Compound	Symmetry	Case	Theory	Remark	Result
Ru (elemental ruthenium)	P6₃/mmc	ordered alloy formed by replacing 1 out of every 16 Ru atoms with Pt, neutral Ru15Pt cell of symmetry P-6m2, in tension along [0001], other stresses relaxed	r2SCAN meta-GGA	-	elastic strain energy per atom under a tensile strain of 12.5% 271.7 meV per atom; elastic strain energy per atom under a tensile strain of 15% 347.5 meV per atom
wz-BeO with a cation-site Zn concentration of 8.33%	-	stress-free, one quasi-random Be44Zn4O48 cell, uniform polarization reversal through the layered hexagonal structure	DFT (PBEsol)	-	½ΔP on switching, c-axis component 119.2 μC cm⁻²
α-cristobalite SiO2(101) with 4.9 single silanols per nm²	-	band of the O-H stretch of OH bonded to Si (one mode per cell) at the reacting site after the step Si-O-H* + HfCl4 → Si-O-HfCl3* + HCl (earlier: SiCl4 binds at O-H and loses Cl as HCl, then H2O replaces the grafted group's Cl with OH, releasing HCl (three times)), 1.6 nm² cell	DFT (PBEsol)	the product may have lower forms	average length of the stretching bonds 0.969 angstrom
gaseous WCl5(PMe3)	-	name: pentachloro(trimethylphosphine)tungsten	binary-encounter-Bethe (BEB) theory on G0W0 levels//ωB97X-D3(BJ)	not checked against measurements	maximum total electron-impact ionization cross section 36.4 Å²; electron impact energy at maximum σ_ion 68 eV
4H-SiC	P63mc	Ge on Si's site next to a vacancy of C, on the hexagonal site of Si and the quasi-cubic site of C, net spin 0 μB at charge 0 and 1 μB at charge -1, in a metastable form at charge -1	DD-r2SCAN	such values missed their lab check	emission FWHM at 0 K for hole capture in charge state -1 0.39 eV
initially clean Al(111) with 10.9 F atoms added per nm²	-	recoil ejection of AlF from the surface, kick along the outward normal to the group AlF as a whole with ligands that it shared with its neighbours, which has 6 Al-Al and 1 F-Al bonds to the surface and whose Al lies 4.28 Å below the highest atom, 0.83 nm² cell at 0 K	r2SCAN+rVV10 on r2SCAN geometries	the same calculation in r2SCAN missed its lab check on differences between elements' cohesive energies	E_removal (neutral AlF to infinite separation, unrelaxed) 4.80 eV
hydroxylated α-Al₂O₃(0001) with a bridging OH density of 15.3 nm⁻²	-	band of the symmetric Mo-F stretch of F bonded to Mo (mixed with the Al-O stretch of OH bonded to two Al; bend of OH bonded to two Al; one mode per cell) at the reacting site before the step O-H* + O-MoF5* → (O)2MoF4* + HF (earlier: MoF6 binds at O-H and loses F as HF), 1.4 nm² cell	DFT (PBEsol)	not checked against measurements; less sure, as it couples to atoms that were held; rough, from few k-points	total in-plane IR intensity per cell (both components added) 260 km/mol
polar orthorhombic (Pca21) ZrO2 with Sn on 6.25% of the cation sites	-	(111) film at +2% biaxial strain, one quasi-random Zr30Sn2O64 cell, uniform polarization reversal with the polar and spacer layers swapping roles	DFT-LDA	not checked against measurements	relative energy of the reversed state (initial state = 0, dopants not redistributed) 0.0 meV per formula unit; ½ΔP on switching, c-axis component 48.0 μC cm⁻²
luzonite-type Ga₀.₇₅Al₀.₂₅As	-	Re-on-Ga substitution, an ordered alloy	DD-RSH-CAM	a charge may not be stable	q_max (stable charge states) 2 e
Zn2SnO4 (P4122) with Ga on 12.5% of the Zn sites (3.1×10²¹ cm⁻³)	-	periodic array of neutral dopants, site beside 6 O, at the undoped r2SCAN lattice, site symmetry 2, no spin-orbit coupling	HSE06 on r2SCAN geometries	this method missed its lab check; another form is close in energy, and other methods may prefer it	m_opt,∥c (undoped host, RBA, matched electron concentration) 0.556 m_e; optical effective mass perpendicular to the c axis (undoped host, rigid bands, same electron concentration) 0.573 m_e
α-calcium difluoride	-	Ca vacancy paired with an Y-on-Ca substitution, charge -1, atom: F with 1 Y at 2.18 Å and 2 Ca at 2.32 Å, 2.2 Å from the defect	r2SCAN meta-GGA	-	net Bader charge on F in the ground state -0.81 e; shift in the QTAIM atomic charge of F from its value in the defect-free crystal 0.04 e
amorphous HfO₂ surface at a coverage of 6.7 OH per nm²	-	surface Hf atom (bonded to 6 O, and to F of the adsorbate; 3.1 Å below the adsorbate-free surface's top heavy atom) beside intact adsorbed CF2, coverage 0.84 per nm²	HSE06 ΔSCF on r2SCAN+rVV10 geometries	its lab check passed, but had no case like this; one small patch, and a learned potential made the glass; partly dissociated, with a bond stretched by over 18%; at best metastable, as a reacted form is lower; a bond of the surface opens; less sure for a transition metal in a compound	Hf 4f7/2 relative binding energy (substrate line set to zero) 0.47 eV
zinc-blende boron nitride	-	N vacancy paired with a Si-on-B substitution, charge 0, spin 1, about C3v symmetry, nucleus: N with 4 B at 1.56 to 1.58 Å, 3.39 Å from the atom with the most spin, mean of 3 alike	DD-PBE0 on HSE06 geometries	-	a_iso(¹⁴N) -0.87 MHz; ¹⁴N anisotropic hyperfine constant b (A∥ = a + 2b) 0.38 MHz; ∫(ρ↑ − ρ↓) dV over the atom's Voronoi cell 0.003 electrons
InN (indium mononitride)	-	W-on-In substitution, charge +3	DFT (PBEsol)	from a small supercell, whose images affect the defect strongly; the host's gap nearly or wholly closes in this functional	bond-stretching force constant k between W and its nearest N neighbor 20.7 eV/Å²; k_stretch(W–N) for the 2nd–4th closest N atoms to W 19.3 eV/Å²
carbon on the oxygen site with added hydrogen near the interface of a-SiO₂ on a-InGaZnO₄	-	1.7 Å into the amorphous InGaZnO4 from interface 1	HISS	one site in one model; a metastable level in HSE06; the passivant doesn't stay bonded at the defect; a nearby site is lower; a lower state of another sort isn't counted; includes a wider rearrangement of the stack; an unsure charge correction; its depth differs with its charge; the same calculation in HSE06 missed its lab check	(+7/+5) charge transition level above the VBM of amorphous InGaZnO₄ 3.20 eV
gas-phase protolytic ligand exchange Si(CH₃)₂(N(CH₃)₂)(OCH₃) + CH₃OH → Si(CH₃)(N(CH₃)₂)(OCH₃)₂ + CH₄	-	-	transition-state theory with Eckart tunneling on r2SCAN-D4//ωB97X-D3(BJ)	the same calculation in ωB97M-V missed its lab check on rates	log10(k_∞/cm³ molecule⁻¹ s⁻¹) at 100 °C -37.6; log10(k_∞/cm³ molecule⁻¹ s⁻¹) at 200 °C -33.0; log10(k_∞/cm³ molecule⁻¹ s⁻¹) at 300 °C -30.0; log10(k_∞/cm³ molecule⁻¹ s⁻¹) at 400 °C -27.8